Computed values

Within DFT (r2SCAN), rhombohedral Zr₂OsCo in R3̄m (ε_biax = +1.5% in the (110) plane) (remark: not the ground state) is found to have an average volume per atom of 17.5 Å^3/atom.